Calculated properties

crystal	space group	system	functional	longest distance from V to its first shell of neighbours [Å]	change in volume [%]
VNb$_4$TiN$_6$	Pmm2	at 8 gigapascals	r²SCAN	2.164	-2.385